Calculations on InN$_{2}$Y in R$\bar{3}$m, No. 166 (under an applied pressure of 3 GPa) with GGA-PBEsol yield a volume strain ε$_{V}$ of -1.661 %.
With PBE+D3(BJ), we obtain for ordered WSe$_{0.5}$Te$_{1.5}$ in P3m1, No. 156 (under an applied pressure of 6 GPa) a volume strain ε$_{V}$ of -8.308 %.
With PBE+D3(BJ), we obtain for Hf4ZrS2Se8 in P-3m1 (at 3 GPa) a volume strain ε$_{V}$ of -6.658 %.
With GGA-PBE, we obtain for O$_{5}$SiW in I4mm, No. 107 (under an applied pressure of 1.5 GPa) a volume strain ε$_{V}$ of -0.972 %.
Calculations on ordered Ga$_{0.25}$Al$_{0.75}$N in P$\bar{4}$m2, No. 115 (under an applied pressure of 20 GPa) with GGA-PBEsol yield a volume strain ε$_{V}$ of -8.143 %.
Calculations on ScInO3 in P63/mmc (at 6 GPa) with GGA-PBEsol yield a volume strain ε$_{V}$ of -3.340 %.
With GGA-PBEsol, we obtain for KAg2PS4 in I-42m (at 2 GPa) a volume strain ε$_{V}$ of -4.576 %.
Calculations on C$_{5}$N$_{8}$Sn in I$\bar{4}$, No. 82 (under an applied pressure of 6 GPa) with GGA-PBEsol yield a volume strain ε$_{V}$ of -4.297 %.
Calculations on AsCdClPb in P3m1, No. 156 (under an applied pressure of 4.5 GPa) with rev-vdW-DF2 yield a volume strain ε$_{V}$ of -11.92 %.
With GGA-PBE, we obtain for ordered Zr$_{0.25}$Ti$_{0.75}$O$_{2}$ in P$\bar{4}$m2, No. 115 (under an applied pressure of 16 GPa) a volume strain ε$_{V}$ of -7.957 %.
Calculations on Br$_{3}$K$_{2}$ in R$\bar{3}$c, No. 167 (under an applied pressure of 2 GPa) with GGA-PBEsol yield a volume strain ε$_{V}$ of -13.60 %.
With PBE+D3(BJ), we obtain for S$_{2}$Se$_{6}$Sn$_{3}$Ti in P3m1, No. 156 (under an applied pressure of 4.5 GPa) a volume strain ε$_{V}$ of -9.220 %.
Calculations on yttrium scandate (YScO$_{3}$) in R$\bar{3}$c, No. 167 (under an applied pressure of 6 GPa) with r2SCAN meta-GGA yield a volume strain ε$_{V}$ of -3.412 %.
Calculations on Cu$_{2}$O$_{4}$SnZn in P4mm, No. 99 (under an applied pressure of 6 GPa) with rev-vdW-DF2 yield a volume strain ε$_{V}$ of -13.51 %.
With r2SCAN meta-GGA, we obtain for ordered Sc$_{0.625}$Al$_{0.375}$N in R$\bar{3}$m, No. 166 (under an applied pressure of 12 GPa) a volume strain ε$_{V}$ of -4.619 %.
Calculations on C$_{4}$Ta$_{3}$W in R$\bar{3}$m, No. 166 (under an applied pressure of 5 GPa) with GGA-PBEsol yield a volume strain ε$_{V}$ of -1.354 %.
With GGA-PBE, we obtain for Ba3SnTi2O9 in P4/mmm (at 16 GPa) a volume strain ε$_{V}$ of -8.227 %.
With GGA-PBEsol, we obtain for klockmannite copper(II) selenide (under an applied pressure of 5 GPa) a volume strain ε$_{V}$ of -5.502 %.
With GGA-PBEsol, we obtain for ordered GaP$_{0.8}$As$_{0.2}$ in R3m, No. 160 (under an applied pressure of 0.5 GPa) a volume strain ε$_{V}$ of -0.592 %.
Calculations on sigma-phase AlTa$_{2}$ (under an applied pressure of 5 GPa) with r2SCAN meta-GGA yield a volume strain ε$_{V}$ of -2.538 %.
With r2SCAN meta-GGA, we obtain for In2TeSe in P4/mmm (at 1.5 GPa) a volume strain ε$_{V}$ of -2.945 %.
Calculations on LiZn3B in P6/mmm (at 3 GPa) with GGA-PBE yield a volume strain ε$_{V}$ of -4.041 %.
Calculations on ordered CoGe$_{0.25}$Si$_{0.75}$ in R3, No. 146 (under an applied pressure of 2.5 GPa) with GGA-PBE yield a volume strain ε$_{V}$ of -1.150 %.
Calculations on ordered Sn$_{0.125}$Ge$_{0.125}$Si$_{0.75}$ in P$\bar{4}$2m, No. 111 (under an applied pressure of 1 GPa) with GGA-PBE yield a volume strain ε$_{V}$ of -1.282 %.
With rev-vdW-DF2, we obtain for CrCuIN in R3m, No. 160 (under an applied pressure of 2 GPa) (remark: not the ground state) a volume strain ε$_{V}$ of -3.784 %.
Calculations on Se$_{4}$SnZr in P$\bar{4}$m2, No. 115 (under an applied pressure of 2 GPa) with GGA-PBE yield a volume strain ε$_{V}$ of -3.405 %.
With PBE+D3(BJ), we obtain for AlBN2 in P-6m2 (at 1.5 GPa) a volume strain ε$_{V}$ of -5.000 %.
With GGA-PBEsol, we obtain for ordered Cs$_{0.5}$Rb$_{0.5}$SrI$_{3}$ in P4/mmm, No. 123 (under an applied pressure of 2 GPa) a volume strain ε$_{V}$ of -10.01 %.
With GGA-PBEsol, we obtain for Ba2TiZrO6 in P4/mmm (at 1.5 GPa) a volume strain ε$_{V}$ of -0.862 %.
Calculations on Li2TiWO6 in R3 (at 3 GPa) with GGA-PBEsol yield a volume strain ε$_{V}$ of -3.103 %.
With r²SCAN+D3(BJ), we obtain for PbSiAs2 in R3m (at 3 GPa) a volume strain ε$_{V}$ of -8.954 %.
With GGA-PBE, we obtain for silicon carbide (SiC) in P3m1, No. 156 (under an applied pressure of 3 GPa) a volume strain ε$_{V}$ of -1.358 %.